Compound; System; Theory; Remark; Log10 of the reaction probability per collision from the gas (300 °C, if the layer doesn't block it)
the reaction MoOCl4* → MoOCl3* + Cl* on Mo(110) precovered with 3.6 C2H5 per nm²; 1.12 nm² cell; harmonic transition-state theory on rev-vdW-DF2; "this method missed its lab check on clean surfaces' barriers; the layer rearranges into a higher form than its reference, and a lower one may exist; may be too fast, as any rise to the separated fragments isn't counted"; 0.0